WC gives Na$_2$H$_2$OS [Pm] (+1.6% strain along [001], no Poisson relaxation) a calculated energy gap of 2.91 eV.
DFT-PBEsol gives SrCuO$_2$ [P4/mmm] (in the CaCuO$_2$ lattice) a calculated energy gap of 0.00 eV. When unstrained SrCuO2 (phase not stated) is measured, the optical gap is 1.8 eV (charge-transfer gap).
DFT (LDA) predicts that HgZnSe$_2$ [P3m1] (uniaxial strain ∥ [0001]: -2%) has a calculated energy gap of 0.00 eV.
GW (G₀W₀@PBE) gives antifluorite Mg$_2$C a calculated energy gap of 1.25 eV.
rSCAN gives InGaPSb [P3m1] (ε$_{biax}$ = -2.4% in the (0001) plane) a calculated energy gap of 0.20 eV.
PW91 predicts that Au$_3$Sb$_2$Sn [Cmmm] has a calculated energy gap of 0.00 eV.
rev-vdW-DF2 gives hexagonal GeSb$_4$Te$_7$ [P$\bar{3}$m1] (remark: doubtful: the gap is so narrow that the bands may be crossed or inverted) a calculated energy gap of 0.10 eV. Experimentally, GeSb4Te7 (amorphous) has an optical gap of 0.5 eV (film, optical transmission).
GW (G₀W₀@PBE) predicts that SiGe [Pmma] ([010]–[100] shear strain: +3.6%) has a calculated energy gap of 0.61 eV. Experimentally, Si0.5Ge0.5 (alloy, amorphous) has an optical gap of 1.43 eV (film, hydrogenated a-Si,Ge:H, about 50 at.% Ge, magnetron sputtered, Tauc plot).